At the DFT-HSE06 level, a Ga dangling bond (backed by three As) with added Cl near the interface of Al2O3 on In0.5Ga0.5As(110) (d = 0.8 Å from interface 2 into In₀.₅Ga₀.₅As, lower In₀.₅Ga₀.₅As(110)/Al₂O₃ interface) (remark: one site in one model; shallow levels aren't counted; a lower structure may be missing; the passivant also bonds to other atoms; includes a wider rearrangement of the stack) shows a sole stable charge state within the In₀.₅Ga₀.₅As band gap of 0.00 e.